DFT results

Task: estimate the GGA-PBEsol result for Ti2Nb3MoC4 (P3m1).
Answer: calculated band gap 0.0 eV

Q: What does r²SCAN give for Rb2MoWCl12 (R-3m) (+4.5% biaxial strain in the (0001) plane)?
A: The volume is 30 Å³ per atom.

Q: What does MS2 give for CaGa2S4 (I422)?
A: The hole mass (harmonic mean over directions) is 0.804 m_e.

Q: What does HSE give for Li14Mn2O9 (P-3) (+3% biaxial strain in the (0001) plane)?
A: The calculated band gap is 3.7 eV.

Task: estimate the r2SCAN+D3(BJ)-ATM result for AlB2 (P6/mmm) (+2% uniaxial strain along [1-100], other dimensions held).
Answer: density of states within about 0.2 eV of the Fermi level 0.115 states/eV per atom, energy relative to the unstrained cell 6.325 meV/atom and uniaxial stress, positive in tension 11.68 GPa

Task: estimate the HSE result for AuBi (P63/mmc).
Answer: volume 26 Å³ per atom

Q: What does OFR2 give for CoAu5 (P4/mmm)?
A: The density of states within about 0.2 eV of the Fermi level is 0.402 states/eV per atom, the spin polarisation near the Fermi level is -37.94 % and the largest spin moment on one atom is 1.895 μB.

Q: What does GGA-PBEsol give for Si3C2Ge (C222) (at 9 GPa)?
A: The volume is 13 Å³ per atom.

Task: estimate the GGA-PBEsol result for Ca2Ni6Cu3Ag (Imm2) (-1.5% uniaxial strain along [001]).
Answer: volume 14 Å³ per atom

Task: estimate the r2SCAN+D3(BJ) result for NbWSe4 (Pm).
Answer: mean distance from the W site to its 6 nearest neighbours 2.542 Å

Q: What does HSE give for NaCaIrH6 (P4/nmm) (+1.6% biaxial strain in the (001) plane)?
A: The mean electron effective mass is 0.53 electron masses.

Task: estimate the HSE result for IrPd5Si3 (I-4m2).
Answer: volume 15 Å³ per atom

Q: What does r²SCAN give for VGe2 (I4/mmm)?
A: The lattice constant a is 3.259 Å, the lattice constant c is 8.173 Å, the density is 7.506 g/cm³, the mean distance to the nearest neighbour is 2.637 Å and the shortest distance from V to another atom is 2.653 Å.

Q: What does GGA-PBEsol give for Fe5CoNi2 (I4/mmm) (+1% biaxial strain in the (001) plane)?
A: The density of states within about 0.2 eV of the Fermi level is 0.896 states/eV per atom, the spin polarisation near the Fermi level is -39.91 %, the largest spin moment on one atom is 2.568 μB, the energy relative to the unstrained cell is 1.747 meV/atom and the mean in-plane stress, positive in tension is 2.683 GPa.

Task: estimate the BEEF-vdW result for Sr3Ta2O3S4 (P63).
Answer: formation energy -2.2 eV per atom

Q: What does r²SCAN give for Ba2YInAg2S2Se4 (C2/m) (+1.5% uniaxial strain along [100])?
A: The calculated band gap is 1.0 eV.

Task: estimate the LAK result for TcPdO4 (P21/c).
Answer: density of states within about 0.4 eV of the Fermi level 0.473 states/eV per atom

Task: estimate the r2SCAN+rVV10 result for Sn2Se3Te (R3m).
Answer: density of states within about 0.2 eV of the Fermi level 0.452 states/eV per atom

Task: estimate the BEEF-vdW result for Ge3SeTe2 (Pmmn).
Answer: hole mass (harmonic mean over directions) 0.182 m_e

Task: estimate the M11-L result for alpha-SeO2 (-3.6% uniaxial strain along [100]).
Answer: median energy of the optical transitions 7.717 eV

Task: estimate the mBEEF result for β1-K2UF6.
Answer: net magnetic moment 0.2 μB per atom

Task: estimate the r2SCAN+rVV10 result for ZnNi2Br6 (P-31m) (on the lattice of CdNi2Br6).
Answer: shear modulus (Hill average) 12.07 GPa, Young's modulus (Hill average) 29.75 GPa, elastic constant C11 70.10 GPa, elastic constant C12 20.61 GPa, elastic constant C13 3.95 GPa and elastic constant C33 16.18 GPa

Q: What does r²SCAN give for Ba2SrY3Ag3Ga3 (Imm2)?
A: The density is 5.869 g/cm³, the mean distance to the nearest neighbour is 3.216 Å, the lattice constant a is 5.393 Å, the lattice constant b is 16.16 Å, the lattice constant c is 7.542 Å and the mean distance from the Ga site to its 14 nearest neighbours is 3.509 Å.

Q: What does HSE give for InGa3Al3P7 (R3m)?
A: The calculated band gap is 1.9 eV.

Task: estimate the r2SCAN+SOC result for In3As2Sb (Immm).
Answer: density of states within about 0.2 eV of the Fermi level 0.512 states/eV per atom

Task: estimate the vdW-DF-cx result for Ni2Au3CuSn6 (P-31c).
Answer: density of states within about 0.4 eV of the Fermi level 0.410 states/eV per atom

Task: estimate the HSE06+BSE result for CsGaCdCl6 (P312).
Answer: binding energy of the lowest direct exciton 1.521 eV, energy of the lowest bright exciton 3.982 eV and refractive index at 589 nm with excitons 1.834

Q: What does r2SCAN+D3(BJ) give for Sb4Se3 (R-3m) (-1.5% biaxial strain in the (0001) plane)?
A: The energy relative to the unstrained cell is 3.114 meV/atom and the mean in-plane stress, positive in tension is -1.178 GPa.

Task: estimate the GGA-PBEsol result for BaCuGa2 (Cmcm).
Answer: lowest optical phonon at the zone centre (negative if imaginary) 55.15 cm⁻¹

Task: estimate the r²SCAN result for Co8P8Te5Se3 (P1) (remark: doubtful: the cell isn't fully relaxed).
Answer: hole mass (harmonic mean over directions) 0.487 m_e

Task: estimate the r²SCAN result for MgPd5Sn (P4/mmm).
Answer: formation energy -0.5 eV per atom

Q: What does GGA-PBEsol give for Sn2Ge3Se2Te3 (Imm2)?
A: The formation energy is -0.2 eV per atom.